{"compound": "PbSrNb2O6 (lead strontium niobium oxide)", "space_group": "#121", "method": "PBE", "remark": "without LO-TO splitting", "top zone-centre optical mode [cm⁻¹]": 695}
{"compound": "GeTi3O8", "space_group": "#115", "method": "PBE", "softest optical mode frequency at q = 0 (negative if unstable) [cm⁻¹]": 71.76, "mean high-frequency relative permittivity": 6.043, "long-wavelength refractive index n∞ averaged over polarisation directions": 2.458, "Δn (ne − no)": -0.052}
{"compound": "intermetallic CoNi2Cu", "space_group": "#160", "system": "-1.2% uniaxial deformation along [11-20]", "method": "PBE", "a-axis length [Å]": 2.498, "lattice parameter c [Å]": 24.79, "mass per unit volume [g cm⁻³]": 8.994, "average nearest-neighbour interatomic distance [Å]": 2.462, "min. Ni–1NN distance [Å]": 2.458, "d_max from Ni to its first coordination shell [Å]": 2.539}
{"compound": "Ga3AlN2As2", "space_group": "#35", "method": "PBE", "D(E) averaged from about 0.2 eV below to about 0.2 eV above EF [states/eV per atom]": 0.123}
{"compound": "Cd3TeO6", "space_group": "P21/c", "system": "-1% biaxial strain in the (001) plane", "method": "PBEsol", "remark": "doubtful", "hole effective mass (harmonic mean over directions) [mₑ]": 2.362}
{"compound": "lithium nitride (Li3N)", "space_group": "#191", "method": "LDA", "me* [mₑ]": 0.37}
{"compound": "KLaSn2O6", "space_group": "P4/mmm", "method": "SevenNet-l3i5 (machine-learned potential)", "softest optical mode frequency at q = 0 (negative if unstable) [cm⁻¹]": 38.60}
{"compound": "W2TeO9", "space_group": "#123", "system": "(001)-plane biaxial strain: +1%", "method": "r2SCAN", "volume [Å3/atom]": 13.9}
{"compound": "ScGe2SbTe5", "space_group": "#156", "system": "(0001)-plane biaxial strain: -2.4%", "method": "rev-vdW-DF2", "ε⊥ (normal to the (0001) plane) [%]": 1.930}
{"compound": "V3Hf2Ta3C8 (vanadium hafnium tantalum carbide)", "space_group": "#6", "system": "(100)-plane biaxial strain: +3%", "method": "PBEsol", "D(E) averaged from about 0.4 eV below to about 0.4 eV above EF [states/eV per atom]": 0.489, "E_strained − E_unstrained [meV per atom]": 37.68, "mean in-plane stress (negative in compression) [GPa]": 17.70}
{"compound": "In3AlN4", "space_group": "Pc", "method": "LDA", "volume [Å3/atom]": 13.8}
{"compound": "HfZrSe4 (hafnium zirconium selenide)", "space_group": "#166", "system": "at p = 6 GPa", "method": "revTPSS", "D(E) averaged from about 0.2 eV below to about 0.2 eV above EF [states/eV per atom]": 0.334}
{"compound": "V6Co7Ge16 (vanadium cobalt germanide)", "space_group": "#225", "method": "PBE", "a-axis length [Å]": 11.84}
{"compound": "KScTi2O6 (potassium scandium titanium oxide)", "space_group": "#123", "method": "PBE", "remark": "doubtful", "me* [mₑ]": 0.59}
{"compound": "CSi7", "space_group": "#6", "method": "r2SCAN", "transverse wave speed cT in a polycrystalline solid [km/s]": 5.541, "Debye characteristic temperature from elastic data [K]": 704.8}
{"compound": "lonsdaleite (C)", "space_group": "P63/mmc", "system": "+1.6% biaxial strain in the (0001) plane, other dimensions held", "experiment": "unstrained C (diamond, Fd-3m): electron mass = 0.386 m_e (single crystal, conductivity, time-resolved cyclotron resonance)", "method": "revPBE+D3(BJ)", "me* [mₑ]": 0.36}
{"compound": "spinel hafnium(IV) nitride", "method": "PBE", "hole effective mass (harmonic mean over directions) [mₑ]": 0.630}
{"compound": "tetragonal WO3", "space_group": "P4/ncc", "system": "+3.6% biaxial strain in the (001) plane, other dimensions held", "method": "r2SCAN", "mean in-plane stress (negative in compression) [GPa]": 10.62}
{"compound": "YbNiSb", "space_group": "F-43m", "method": "PBEsol", "remark": "doubtful", "D(E) averaged from about 0.2 eV below to about 0.2 eV above EF [states/eV per atom]": 0.999, "average vF [10⁵ m/s]": 3.122}
{"compound": "intermetallic Zr3Ga2", "space_group": "#127", "system": "(001)-plane biaxial strain: -0.75%", "experiment": "unstrained Zr3Ga2 (U3Si2 type, P4/mbm): a = 7.349, c = 3.692 Å", "method": "PBEsol", "a-axis length [Å]": 7.212, "lattice parameter c [Å]": 3.696, "mass per unit volume [g cm⁻³]": 7.137, "average nearest-neighbour interatomic distance [Å]": 2.678, "min. Zr–1NN distance [Å]": 2.754, "d_max from Zr to its first coordination shell [Å]": 3.237}
{"compound": "Sn3SiO8", "space_group": "C2", "method": "rigid-ion Morse (force field)", "isotropic shear modulus μ (Hill approximation) [GPa]": 62.02, "Hill Young's modulus EH [GPa]": 164.3, "Poisson's ratio (Voigt–Reuss–Hill average)": 0.325, "longitudinal sound speed in the polycrystalline material [km/s]": 6.452, "transverse wave speed cT in a polycrystalline solid [km/s]": 3.288, "Debye characteristic temperature from elastic data [K]": 474.5}
{"compound": "In2Ga2SSe3", "space_group": "#156", "method": "PBE+D3(BJ)", "a-axis length [Å]": 3.852, "lattice parameter c [Å]": 16.24, "mass per unit volume [g cm⁻³]": 5.078, "average nearest-neighbour interatomic distance [Å]": 2.536}
{"compound": "InGa4AlAs6 (indium gallium aluminum arsenide)", "space_group": "#146", "system": "lattice parameters set to InGa4AlP6 values", "method": "PBEsol", "me* [mₑ]": 0.10}
{"compound": "Pt6GaPb", "space_group": "P4/mmm", "method": "PBE", "D(E) averaged from about 0.2 eV below to about 0.2 eV above EF [states/eV per atom]": 0.527}